| compound | system | method | remark | result |
|---|---|---|---|---|
| a-InGaZnO4 (low density, 5.53 g/cc) | O atom (bonded to 1 In, 1 Ga and 1 Zn; 3.13 Å from the defect) at an O vacancy (charge +2; the missing O was bonded to 1 In and 3 Zn; nearest metals Zn at 2.1 Å, In at 2.2 Å, Zn at 2.7 Å, Zn at 2.8 Å and Ga at 3.3 Å) | HSE06 on r2SCAN geometries | such values missed their lab check; a learned potential made the glass | ¹⁷O QCC (C_Q) 5.94 MHz |
| amorphous indium gallium oxide with an atomic In:Ga ratio of 3:1 | O atom (bonded to 4 In at 2.06 to 2.54 Å), sample 3, generated by quenching, no defect introduced | HSE06 on r2SCAN geometries | such values missed their lab check; a learned potential made the glass | ¹⁷O QCC (C_Q) 2.09 MHz |
| non-crystalline In–Ga–Zn oxide with [In]:[Ga]:[Zn] = 5:1:6 | O atom (bonded to 2 In and 2 Zn; 2.83 Å from the defect) at an O vacancy (charge 0; the missing O was bonded to 1 In, 1 Ga and 2 Zn; nearest metals Ga at 1.7 Å, In at 1.8 Å, Zn at 1.9 Å, Zn at 2.8 Å and Zn at 2.9 Å) | r2SCAN meta-GGA | such values missed their lab check; a learned potential made the glass | ¹⁷O QCC (C_Q) 2.18 MHz; asymmetry ηQ of the quadrupole coupling tensor 0.77 |
| non-crystalline In–Ga–Zn oxide with [In]:[Ga]:[Zn] = 2:1:1 | O atom (bonded to 1 In, 1 Ga and 1 Zn; 3.32 Å from the defect) at interstitial H (charge -1; as a hydroxyl; nearest metals Ga at 2.4 Å, In at 2.7 Å, In at 2.9 Å, Zn at 2.9 Å and In at 3.1 Å) | LAK on r2SCAN geometries | such values missed their lab check; a learned potential made the glass; the structure isn't a minimum in HSE06; it may ionize in a larger cell; metals trap two of the electrons, and in HSE06 such forms are almost never as stable as charge +1; includes a lasting rearrangement of the glass | ¹⁷O QCC (C_Q) 5.21 MHz |